According to r²SCAN, Co5Ti4Mg (space group P4/mmm) has a calculated band gap of 0.00 eV.